Calculated properties

Within vdW-DF-cx, RaPb$_{2}$Cl$_{6}$ [P321, #150] is found to have a net magnetic moment μ of 0.0 μ_B/atom.

WCoP [P4/nmm, #129] was studied in DFT-r2SCAN, where its net magnetic moment μ equals 0.0 μ_B/atom.

Within r²SCAN+rVV10, SnO(CO$_{3}$) [Amm2, #38] is found to have a net magnetic moment μ of 0.0 μ_B/atom.

B2 LiAu was studied in DFT-r2SCAN, where its net magnetic moment μ equals 0.0 μ_B/atom.

Within DFT-r2SCAN, PON [P222$_{1}$, #17] is found to have a net magnetic moment μ of 0.0 μ_B/atom.

Within r²SCAN+rVV10, SrS$_{4}$O$_{13}$ [C2/c, #15] is found to have a net magnetic moment μ of 0.0 μ_B/atom.

rock salt LaAs was studied in DFT-r2SCAN, where its net magnetic moment μ equals 0.0 μ_B/atom.

Within r²SCAN+rVV10, Tl$_{2}$BaSe$_{2}$ [P-3m1, #164] is found to have a net magnetic moment μ of 0.0 μ_B/atom.

TlTe4 [I4/mmm] was studied in r²SCAN+rVV10, where its net magnetic moment μ equals 0.0 μ_B/atom.

Within DFT-r2SCAN, Co$_{2}$UO$_{6}$ [P-31m, #162] is found to have a net magnetic moment μ of 0.0 μ_B/atom.

Within DFT-r2SCAN, ScAl$_{2}$Ge$_{2}$ [P-3m1, #164] is found to have a net magnetic moment μ of 0.0 μ_B/atom.

Within HSE06+D3, (NH$_{4}$)$_{2}$PdCl$_{6}$ [Fm-3m, #225] is found to have a net magnetic moment μ of 0.0 μ_B/atom.

BaIn2Po4 [I-4] was studied in r²SCAN+rVV10, where its net magnetic moment μ equals 0.0 μ_B/atom.

TcAlGe [I4mm] was studied in DFT-r2SCAN, where its net magnetic moment μ equals 0.0 μ_B/atom.

Within r²SCAN+rVV10, BaCuBi [P6$_{3}$/mmc, #194] is found to have a net magnetic moment μ of 0.0 μ_B/atom.

Within DFT-r2SCAN, LiTh$_{3}$AsO$_{5}$ [P4/nmm, #129] is found to have a net magnetic moment μ of 0.0 μ_B/atom.

LiZnCoF$_{6}$ [P4$_{2}$nm, #102] was studied in r²SCAN+U, where its net magnetic moment μ equals 0.0 μ_B/atom.

Within DFT (LDA), Cs$_{2}$TaVN$_{4}$ [I-4, #82] is found to have a net magnetic moment μ of 0.0 μ_B/atom.

Within DFT-HSE06, CuMg$_{4}$AsS$_{3}$ [P3m1, #156] is found to have a net magnetic moment μ of 0.0 μ_B/atom.

CaTeO$_{3}$ [Pnma, #62] was studied in DFT-HSE06, where its net magnetic moment μ equals 0.0 μ_B/atom.

Within DFT-r2SCAN, LaRu$_{2}$AlGe [I4mm, #107] is found to have a net magnetic moment μ of 0.0 μ_B/atom.

In2Sb [I4/mmm] was studied in DFT (LDA), where its net magnetic moment μ equals 0.0 μ_B/atom.

Within DFT-r2SCAN, ZrHS [P4/nmm] is found to have a net magnetic moment μ of 0.0 μ_B/atom.

Within DFT-r2SCAN, CsRbSn$_{4}$ [F-43m, #216] is found to have a net magnetic moment μ of 0.0 μ_B/atom.